According to r2SCAN+rVV10, Ag$_2$GeS$_3$ (100) covered by hexagonal CdS (11-20) has an interfacial work of separation of 0.77 J/m2, a shortest film–substrate distance of 2.50 angstrom and an interface dipole Δ of 0.33 eV.
According to r2SCAN+rVV10 with HSE06 band edges, a NiAl (110) contact on SrBi$_2$Ta$_2$O$_9$ (110) (remark: this method failed a lab check: a barrier's change between two metals on one substrate) has an E$_c$ − E$_F$ at the interface of 0.35 eV and an E$_F$ − E$_v$ at the interface of 3.38 eV.
According to r2SCAN with HSE06 band edges, MoAl5 on AlN(10-10) (remark: this method failed its lab check) has an E$_c$ − E$_F$ at the interface of 2.20 eV and an E$_F$ − E$_v$ at the interface of 3.41 eV.
At the r2SCAN+rVV10 with HSE06 band edges level, I41md NbAs(001) on P-3m1 Hf2N2S(01-11) (remark: this method failed a lab check: a barrier's change between two metals on one substrate) shows an E$_c$ − E$_F$ at the interface of 0.15 eV and an E$_F$ − E$_v$ at the interface of 1.60 eV.
At the r2SCAN+rVV10 level, InTaO$_4$ (110) covered by cubic ZnS (110) shows an interfacial work of separation of 1.25 J/m2, a shortest film–substrate distance of 2.01 angstrom and an interface dipole Δ of 0.55 eV.
At the DFT-r2SCAN level, RhO2 on ZnO(000-1) shows an areal energy density of the interface of 1.62 J/m2.
According to r2SCAN+rVV10, Rh (001) on a baddeleyite-structured HfO$_2$ (−111) substrate (remark: this method failed a lab check: a work of adhesion's change between two substrates) has an interfacial work of separation of 1.63 J/m2, an interfacial work of adhesion (bounded above by 2γ of the metal) of 1.63 J/m2 and a contact angle (CA) of 118 deg.
According to a dielectric-dependent hybrid with spin–orbit coupling, YInO3/PbZrO3 on BiScO3(001) (remark: this method failed a lab check: barrier for electrons) has a conduction-band edge of the second layer above that of the first layer of -0.743 eV.
At the DFT-r2SCAN level, Al$_2$O$_3$ with a crystalline Re metal gate, interfacial oxygen 7 nm⁻² (remark: a learned potential made the glass) shows a work function of the separated electrode of 5.600 eV and an unrelaxed W$_{sep}$ of 1.153 J/m2.
At the r2SCAN+rVV10 with HSE06 band edges level, a ScSi (010) contact on trigonal La$_2$O$_3$ (01-11) (remark: this method failed a lab check: a barrier's change between two metals on one substrate) shows an E$_c$ − E$_F$ at the interface of 0.58 eV and an E$_F$ − E$_v$ at the interface of 4.70 eV.
At the DFT-r2SCAN level, CoSi$_2$(111)/Si(111) interface (type B) with Ni substituted for Co (1.95×10¹⁴ per cm²) (remark: an idealized interface; this method failed its lab check) shows a change in the conduction-band Schottky barrier with dopant segregation (doped − undoped) of -0.10 eV.
At the r2SCAN+rVV10 level, rhombohedral Al$_2$O$_3$ (01-12) covered by δ-NbN (100) shows a shortest film–substrate distance of 2.09 angstrom and an interface dipole Δ of -0.56 eV.